Calculated properties

Task: estimate the r2SCAN meta-GGA result for hcp Co.
Answer: log moment slope with log volume 0.51 and hydrostatic bulk modulus 231 GPa
Measurements on Co (P63/mmc) find a bulk modulus of 181.5 GPa.

Q: What does r2SCAN meta-GGA give for orthorhombic titanium gallium antimonide (Ti6GaSb) (Amm2)?
A: The log moment slope with log volume is 6.10 and the hydrostatic bulk modulus is 117 GPa.

Q: What does r2SCAN meta-GGA give for tetragonal erbium iron germanide (ErFe2Ge2) (I4/mmm) (remark: 4f moments left out)?
A: The log moment slope with log volume is 0.56 and the hydrostatic bulk modulus is 119 GPa.

Q: What does r2SCAN meta-GGA give for tetragonal lanthanum nickel iridium germanide (La2NiIr3Ge4) (P-4m2)?
A: The log moment slope with log volume is 1.75 and the hydrostatic bulk modulus is 148 GPa.